Calculated properties

Task: estimate the HISS result for CO2 (P42/mnm) (remark: doubtful: it includes the strain energy of another functional's geometry).
Answer: energy difference ΔE with respect to the Pa-3 phase 8.26 meV per atom

Task: estimate the r2SCAN+rVV10 result for cubic phosphorus (#221).
Answer: energy difference ΔE with respect to the Pa-3 phase -793.6 meV per atom

Task: estimate the r2SCAN+D3(BJ) result for rutile-type silica (remark: doubtful: it includes the strain energy of another functional's geometry).
Answer: energy difference ΔE with respect to the Pa-3 phase -382.8 meV per atom